| crystal | system | theory | remark | result |
|---|---|---|---|---|
| single Ru adatom on the Ta(110) surface whose outermost layer is one-quarter Si | - | PBEsol | the same calculation in r2SCAN+rVV10 missed its lab check on metal adatoms; the added element's arrangement is assumed | adsorption energy from the free atom (negative if bound) -7.929 eV |
| the gas-phase dissociative ionization e⁻ + GeMe2Br → GeMe2⁺ + Br + 2 e⁻ | - | PBE0-D3(BJ)//ωB97X-D3(BJ) | not checked against measurements | thermochemical threshold energy at 0 K 10.44 eV |
| O-vacancy defect near the interface of an amorphous Al2O3 film on amorphous InGaZn4O7 | mixed Al/In coordination (2 Al, 1 In), 1.3 Å inside a-Al2O3 from interface 2, E_F at the top of the a-InGaZn4O7 valence band, μ set by molecular O2 | HISS | one site in one model; includes a wider rearrangement of the stack; a lower structure may be missing; not checked against measurements | formation energy (charge +2) -2.74 eV |
| CH3OH on Mo/N-terminated β-Mo2N(001) | - | rev-vdW-DF2 | this method missed its lab check | adsorption energy (negative if bound) -0.99 eV; formation energy (against CH4(g), H2O(g) and H2(g)) 0.19 eV |
| (2×2)-O_hcp/Ru(0001) at θ_O = 0.25 | Si atom (bonded to 4 O) of intact adsorbed Si(OEt)4, at a coverage of 0.99/nm² | r2SCAN ΔSCF on r2SCAN+rVV10 geometries | its lab check passed, but had no case like this; the hole is probably overscreened in this small cell | core-level Si 2p3/2 binding energy (from the Fermi level, calibrated to one measured line) 102.89 eV |
| a-In–Ga–Zn–O with cation ratio In:Ga:Zn = 1:3:2 | Ga atom (neighbours O at 1.78, 1.84 and 1.88 Å; nearest metal In at 3.11 Å; 1.77 Å from the defect) at an O vacancy (charge +1; the missing O was bonded to 2 Ga and 1 Zn; nearest metals Ga at 1.8 Å, Ga at 1.8 Å, Zn at 2.1 Å, Ga at 2.9 Å and Zn at 3.5 Å) | HSE06 on r2SCAN geometries | a learned potential made the glass; this form is never the stable one in HSE06 | net s spin on the atom (in its PAW sphere) 0.027 electrons; net p spin on the atom (in its PAW sphere) 0.059 electrons; net d spin on the atom (in its PAW sphere) 0.014 electrons |
| substitutional N at the O site in low-density amorphous InGaZnO4 (ρ = 5.53 g/cm³) | mean over sites, Fermi level at the conduction band minimum, against ½N2 and ½O2 | HSE06 (relaxed in HSE06) | a learned potential made the glass; not checked against measurements, and a related check on crystals missed | formation energy (charge +1) 5.51 eV; formation energy (charge 0) 4.67 eV; formation energy (charge -1) 3.73 eV |
| electron-impact dissociative attachment of AlFCl2 gas forming AlFCl and Cl⁻ | - | CCSD(T)//ωB97X-D3(BJ) | not checked against measurements | thermochemical threshold energy at 0 K 1.46 eV |